Computed values

## Ba4Zr2SnPbO12 in I4/mmm
vdW-DF-C09 results
remark: doubtful: it includes the strain energy of another functional's geometry
formation energy referenced to the P4/mmm phases of Ba2ZrPbO6 and Ba2ZrSnO6: -1.401 meV atom⁻¹